{"formula": "NbW3Se8", "sg": "Pmm2", "case": "uniaxial [100] strain of +3.6%, laterally clamped", "xc": "rev-vdW-DF2", "mean density of states in a window of roughly ±0.4 eV centred on E_F [states/eV per atom]": 0.257}
{"formula": "SnSi5C4Ge2", "sg": "P3m1", "case": "-0.5% uniaxial strain along [1-100]", "xc": "GFN1-xTB (tight binding)", "mean density of states in a window of roughly ±0.4 eV centred on E_F [states/eV per atom]": 0.148}
{"formula": "Ta2NbN3", "sg": "P3", "case": "-0.8% uniaxial strain along [11-20]", "xc": "RPBE", "remark": "doubtful: the average over energy may be far from the value at the Fermi level itself, and can even change the other way", "mean density of states in a window of roughly ±0.4 eV centred on E_F [states/eV per atom]": 0.122}
{"formula": "ordered W0.75Mo0.25Ge0.25Si1.75", "sg": "Amm2", "case": "+3% (010) biaxial strain", "xc": "revTPSS", "mean density of states in a window of roughly ±0.4 eV centred on E_F [states/eV per atom]": 0.180}
{"formula": "AuNiSe2", "sg": "Amm2", "case": "at a pressure of 6 GPa", "xc": "LAK", "remark": "doubtful: it relaxed to a cell whose proportions differ from the given one's by over 8%", "mean density of states in a window of roughly ±0.4 eV centred on E_F [states/eV per atom]": 0.686}
{"formula": "LiAuSb", "sg": "P-43m", "xc": "DFT (PBE)", "mean density of states in a window of roughly ±0.4 eV centred on E_F [states/eV per atom]": 0.410}
{"formula": "InAl5N3As3", "sg": "P3m1", "case": "at a pressure of 6 GPa", "xc": "DFT (PBE)", "mean density of states in a window of roughly ±0.4 eV centred on E_F [states/eV per atom]": 0.235}
{"formula": "SnWO5", "sg": "Pmma", "case": "-1.6% (001) biaxial strain", "xc": "DFT (PBE)", "mean density of states in a window of roughly ±0.4 eV centred on E_F [states/eV per atom]": 0.139}
{"formula": "LiMg14Ga", "sg": "Amm2", "xc": "revPBE", "mean density of states in a window of roughly ±0.4 eV centred on E_F [states/eV per atom]": 0.372}
{"formula": "ordered MoS0.75Te1.25", "sg": "Pm", "case": "+3% (001) biaxial strain", "xc": "DFT-LDA", "mean density of states in a window of roughly ±0.4 eV centred on E_F [states/eV per atom]": 0.408}
{"formula": "Ru3IrO8", "sg": "Cmmm", "case": "+2% (010) biaxial strain", "xc": "r2SCAN meta-GGA", "mean density of states in a window of roughly ±0.4 eV centred on E_F [states/eV per atom]": 0.502, "E_strain [meV/atom]": 16.86, "⟨σ_∥⟩ (tension positive) [GPa]": 12.78}
{"formula": "Y5Si3", "sg": "P63/mcm", "xc": "DFT-LDA", "mean density of states in a window of roughly ±0.4 eV centred on E_F [states/eV per atom]": 0.684}